Calculated properties

We ran LDA on Hf0.25Zr0.75O2:Ge (Pca2₁, Ge on 6.25% of cation sites) (at zero stress, single quasirandom Zr23Hf7Ge2O64 supercell without domain walls, tensor axes: 1 long axis, 3 along P (P = 0 in fluorite)) (remark: not checked against measurements) and found that its piezoelectric constant d33 is -3.0 pm/V, its piezoelectric constant d31 is -2.9 pm/V, its piezoelectric constant d32 is -2.6 pm/V, its piezoelectric constant d15 is -3.6 pm/V, its piezoelectric constant d24 is 12.2 pm/V and its piezoelectric constant d33,f of a clamped film (along c) is -4.79 pm/V.

We ran r2SCAN on wurtzite AlN with Sc on 16.7% of the cation sites (stress-free, one quasi-random Al40Sc8N48 cell, single domain) and found that its piezoelectric constant d33 is 9.9 pm/V, its piezoelectric constant d31 is -3.8 pm/V, its piezoelectric constant d15 is -2.4 pm/V and its piezoelectric constant d33,f of a clamped film (along c) is 6.71 pm/V.

We ran PBEsol on (Ca, Sn)-codoped w-AlN with Ca on 12.5% and Sn on 12.5% of cation sites (fully relaxed, single Al36Ca6Sn6N48 SQS, single domain) (remark: the same calculation in r2SCAN+rVV10 missed its lab check) and found that its piezoelectric constant d33 is 8.8 pm/V, its piezoelectric constant d31 is -3.8 pm/V, its piezoelectric constant d15 is -4.5 pm/V and its piezoelectric constant d33,f of a clamped film (along c) is 5.90 pm/V.

We ran LDA on polar o-ZrO2 with 6.25% of the cations replaced by Al, placed by filling adjacent cation planes normal to its b axis in turn, and 1.56% of the O sites vacant for compensation (unstressed Zr30Al2O63 supercell, single-domain, long axis labelled 1, positive 3 along the polarization relative to the fluorite parent phase) (remark: not checked against measurements) and found that its piezoelectric constant d33 is -4.2 pm/V, its piezoelectric constant d31 is -0.6 pm/V, its piezoelectric constant d32 is -3.3 pm/V, its piezoelectric constant d15 is -1.7 pm/V, its piezoelectric constant d24 is 13.9 pm/V and its piezoelectric constant d33,f of a clamped film (along c) is -5.40 pm/V.

We ran r2SCAN+rVV10 on polar orthorhombic (Pca21) ZrO2 with Sc on 3.12% of the cation sites and Ta on 3.12% of the cation sites (stress-free, one quasi-random Zr30ScTaO64 cell, single domain, axis 1 the long one and 3 along the polarization as counted from fluorite) (remark: not checked against measurements) and found that its piezoelectric constant d33 is -2.6 pm/V, its piezoelectric constant d31 is -2.8 pm/V, its piezoelectric constant d32 is -3.0 pm/V, its piezoelectric constant d15 is -3.0 pm/V, its piezoelectric constant d24 is 8.3 pm/V and its piezoelectric constant d33,f of a clamped film (along c) is -4.41 pm/V.

We ran r2SCAN+rVV10 on the polar Pca2₁ phase of ZrO2 with 12.5 cat.% Sc and 12.5 cat.% Nb (at zero stress, single quasirandom Zr24Sc4Nb4O64 supercell without domain walls, tensor axes: 1 long axis, 3 along P (P = 0 in fluorite)) (remark: not checked against measurements) and found that its piezoelectric constant d33 is -2.4 pm/V, its piezoelectric constant d31 is -4.8 pm/V, its piezoelectric constant d32 is -3.3 pm/V, its piezoelectric constant d15 is -4.4 pm/V, its piezoelectric constant d24 is 9.1 pm/V and its piezoelectric constant d33,f of a clamped film (along c) is -4.71 pm/V.

We ran r2SCAN+rVV10 on the polar Pca2₁ phase of HfO2 with 12.5 cat.% Y and 12.5 cat.% Nb (at zero stress, single quasirandom Hf24Y4Nb4O64 supercell without domain walls, tensor axes: 1 long axis, 3 along P (P = 0 in fluorite)) (remark: not checked against measurements) and found that its piezoelectric constant d33 is -2.6 pm/V, its piezoelectric constant d31 is -4.1 pm/V, its piezoelectric constant d32 is -2.1 pm/V, its piezoelectric constant d15 is -3.3 pm/V, its piezoelectric constant d24 is 8.5 pm/V and its piezoelectric constant d33,f of a clamped film (along c) is -4.41 pm/V.

We ran r2SCAN on the polar Pca2₁ phase of Hf0.5Zr0.5O2 with 6.25 cat.% La and 6.25 cat.% Ta (at zero stress, single quasirandom Hf14Zr14La2Ta2O64 supercell without domain walls, tensor axes: 1 long axis, 3 along P (P = 0 in fluorite)) (remark: not checked against measurements) and found that its piezoelectric constant d33 is -2.3 pm/V, its piezoelectric constant d31 is -5.5 pm/V, its piezoelectric constant d32 is -1.7 pm/V, its piezoelectric constant d15 is -4.3 pm/V, its piezoelectric constant d24 is 8.2 pm/V and its piezoelectric constant d33,f of a clamped film (along c) is -4.34 pm/V.